Computed values

Compound	Symmetry	System	Theory	Remark	Result	expt.
Zn3RhCa2	R-3m	neutral Rh-site vacancy, 24-atom supercell	HSE12	-	DOS near E_F (about ±0.4 eV) 0.369 states/eV per atom	-
HInO2	P213	neutral In-site vacancy, supercell size: 64 atoms, reference: pure elements	LDA	doubtful: it includes the strain energy of another functional's geometry	E_f 9.48 eV	-
(11-20) Al2MoTi3 surface	P-3m1	8.9 Å slab	LDA	-	vacuum work function 4.72 eV	-
RuAlCo8Ni6	I4/mmm	-	PET-OMat-S (machine-learned potential)	-	cell volume per atom 11.1 Å³/atom	-
Ga2Mn2S5	P-3m1	neutral H at an interstitial site, 36-atom supercell	r2SCAN+rVV10	not the ground state	maximum change in position of a host atom 0.620 Å	-
Al7Pd2Y3	R-3m	substitutional In impurity at the Pd site, 1 of 8 replaced	PBEsol	-	DOS near E_F (about ±0.4 eV) 0.463 states/eV per atom	-
Ag2Au3Sr	P6/mmm	neutral Ag-on-Au antisite defect, 36-atom supercell	HSE06	-	DOS near E_F (about ±0.4 eV) 0.338 states/eV per atom	-
CuNiCo4	R3	neutral C at an interstitial site, supercell size: 24 atoms, reference: pure elements	HSE06	doubtful: it includes the strain energy of another functional's geometry	E_f 1.89 eV	-
Zn2Cd3MgO6	Cm	neutral Cd-on-Zn antisite defect (site 1 of 2), supercell size: 24 atoms, reference: pure elements	TM	doubtful: it includes the strain energy of another functional's geometry	E_f 1.17 eV	-
AuPtHf2	P21/m	-	PET-OMAD-S (machine-learned potential)	without LO-TO splitting	highest phonon wavenumber at q = 0 (without LO–TO splitting) 154 1/cm	-
CoFeTe4	P2/m	two-dimensional structure, 2-layer-thick film	r2SCAN	-	vacuum work function 4.88 eV	-
HgTl2F2	I4/mmm	neutral Hg-on-Tl antisite, 25-atom cell, from the pure elements	r2SCAN+SOC	-	E_f 1.59 eV	-
zinc-blende GaSb	F-43m	-	PBE0	doubtful: differences from other cells or methods may come from unequal k-meshes, smearings or other settings	calculated widest DOS gap near the Fermi level E_F 1.597 eV; calculated electronic gap between occupied and empty levels 1.597 eV	band gap 0.67 eV (direct)
zinc-blende aluminium phosphide	F-43m	-	PET-MAD-S 1.6 (machine-learned potential)	-	bulk modulus B 80 GPa	bulk modulus 95 GPa
W4Mo4Cr	Fmmm	(010) surface, 14.0 Å film	HSE06	-	DOS near E_F (about ±0.2 eV) 0.479 states/eV per atom	-
GaRuV	I4mm	-	PET-OMat-S (machine-learned potential)	-	single-crystal elastic constant C44 98.85 GPa; isotropic Poisson ratio (VRH) 0.311; polycrystalline longitudinal sound velocity 5.767 km s⁻¹; polycrystalline shear wave velocity 3.019 km s⁻¹; Debye temperature (elastic) 418.8 K	-
Pd5MnMg4	P4/mmm	-	r2SCAN	not the ground state	formation energy -0.67 eV per atom	-
(010) CuRh5 surface	C2/m	7.5 Å slab	WC	doubtful: it includes the strain energy of another functional's geometry	surface formation energy 2.72 J/m2	-
ZnPt2Y	P4/mmm	neutral Pt-site vacancy, supercell size: 32 atoms, reference: pure elements	PBEsol	-	E_f 1.75 eV	-
TlMoOCl4	-	substitutional P impurity at the O site in a sheet, 1 of 4 replaced	PBEsol	-	ionization potential (IP) 5.97 eV	-
ScPd	Cmcm	(110) surface, 9.4 Å film	r2SCAN+D3(BJ)-ATM	-	surface formation energy 1.70 J/m2	-
(10-10) Al3Au2IrHf3 surface	P-62m	11.6 Å slab	r2SCAN	-	surface formation energy 1.99 J/m2	-
MoWTi2C3	P1	substitutional Ta impurity at the Mo site, 1 of 4 replaced	MS0	-	DOS near E_F (about ±0.4 eV) 0.348 states/eV per atom	-
(100) FeRu3Sc4 surface	I4/mmm	11.2 Å slab	PBEsol	doubtful	near-E_F spin polarization -41.42 %	-
Bi4Sb2SeTe8	P3m1	neutral Se-on-Te antisite (site 6 of 8), 45-atom cell, from the pure elements	HSE06+D3(BJ)	doubtful: it includes the strain energy of another functional's geometry	E_f -0.07 eV	-
ordered Ge2.5Si0.5C	Pm	-	vdW-DF2	-	DOS near E_F (about ±0.4 eV) 0.155 states/eV per atom	-
Al4Cu3Ru	P4/mmm	substitutional Ga impurity at the Al site, 1 of 16 replaced	PBEsol	-	substitutional energy 0.50 eV	-
Cu3Ag2Pt	R3m	-	PET-OMat-S (machine-learned potential)	-	single-crystal elastic constant C44 33.47 GPa; isotropic Poisson ratio (VRH) 0.350; polycrystalline longitudinal sound velocity 4.104 km s⁻¹; polycrystalline shear wave velocity 1.972 km s⁻¹; Debye temperature (elastic) 270.2 K	-
(11-20) ordered LaP0.5As0.5 surface	R-3m	4.3 Å slab	HSEsol	-	calculated lowest direct band-gap energy E_dir 1.589 eV	-
Al3Ca2Si4	P21	substitutional Na impurity at the Ca site (site 1 of 2), 1 of 8 replaced	LDA	doubtful: it includes the strain energy of another functional's geometry	substitutional energy 1.25 eV	-
Tl2PdCl6	Fm-3m	-	rev-vdW-DF2	doubtful: it includes the strain energy of another functional's geometry	formation energy -0.88 eV per atom	-
NiRbC2N2Br	I4/mmm	neutral Ni-site vacancy (next to 4 N), 28-atom supercell	r2SCANh	doubtful	calculated widest DOS gap near the Fermi level E_F 1.026 eV; calculated electronic gap between occupied and empty levels 1.026 eV; total spin magnetic moment of the cell 2 μB; largest local magnetic moment (spin contribution) 1.651 μB	-